Calculated properties

RPA@r²SCAN predicts that PdIn [P6/mmm] has an energy per atom referenced to the CsCl-type structure of 65.41 meV/atom.
RPA@r²SCAN gives TiBi [P63/mmc] (started as P63/mmc) an energy per atom referenced to the CsCl-type structure of -144.2 meV/atom.
mBEEF gives PdCu [R-3m] (remark: doubtful: it includes the strain energy of another functional's geometry) an energy per atom referenced to the CsCl-type structure of 26.53 meV/atom.
PBEsol+D3(BJ) gives AgSn [R-3m] (remark: doubtful: it includes the strain energy of another functional's geometry) an energy per atom referenced to the CsCl-type structure of -62.70 meV/atom.
RPA@PBEsol predicts that VNi [Amm2] (remark: doubtful: it includes the strain energy of another functional's geometry) has an energy per atom referenced to the CsCl-type structure of -79.66 meV/atom.
SevenNet-0 (machine-learned potential) gives MnCo [R-3m] (remark: not the ground state) an energy per atom referenced to the CsCl-type structure of -4.15 meV/atom.